Calculated properties

SiH<sub>2</sub>Br adspecies on the Si termination of tetragonal MoSi<sub>2</sub>(112) by rev-vdW-DF2 (remark: some starts fell apart, so it may be short-lived) -> nearest-neighbor distance from adsorbate Si to surface Si 2.35 Å, longest intra-adsorbate Si-H bond length 1.50 Å, adsorbate Si–Br bond length 2.26 Å